crystal & case & method & remark & result \\
\hline
arsenic vacancy (V_As) in the vicinity of the Al$_2$O$_3$/In$_{0.5}$Ga$_{0.5}$As(110) interface & 5.0 Å into the In$_{0.5}$Ga$_{0.5}$As from interface 1, the upper (110) face of In$_{0.5}$Ga$_{0.5}$As against Al$_2$O$_3$, site bonded to 2 Ga + 2 In & r²SCAN & one site in one model; one charge is only metastable; includes a wider rearrangement of the stack; not converged with the cell's size; the same calculation in HSE06 missed its lab check & trap energy E$_T$ − E$_V$ for the -1/-2 transition, with respect to the In$_{0.5}$Ga$_{0.5}$As valence band 0.80 eV; trap energy E$_T$ − E$_V$ for the -1/-3 transition, with respect to the In$_{0.5}$Ga$_{0.5}$As valence band 0.73 eV; trap energy E$_T$ − E$_V$ for the -2/-3 transition, with respect to the In$_{0.5}$Ga$_{0.5}$As valence band 0.67 eV \\
an As vacancy near the interface of pseudomorphic In0.5Al0.5As on In0.5Ga0.5As(001) & 3.7 Å into the In0.5Ga0.5As from interface 1, at a site bonded to 2 Ga + 2 In & HSE & one site in one model; one charge is only metastable; not converged with the cell's size; this method missed its lab check & trap energy E$_T$ − E$_V$ for the +1/-1 transition, with respect to the In$_{0.5}$Ga$_{0.5}$As valence band 0.74 eV; energy from the +1/-1 defect transition level up to the In$_{0.5}$Ga$_{0.5}$As CBM -0.23 eV; trap energy E$_T$ − E$_V$ for the +1/-1 transition, with respect to the In$_{0.5}$Al$_{0.5}$As valence band 0.96 eV; energy from the +1/-1 defect transition level up to the In$_{0.5}$Al$_{0.5}$As CBM 0.37 eV; trap energy E$_T$ − E$_V$ for the 0/-1 transition, with respect to the In$_{0.5}$Ga$_{0.5}$As valence band 0.70 eV; energy from the 0/-1 defect transition level up to the In$_{0.5}$Ga$_{0.5}$As CBM -0.19 eV \\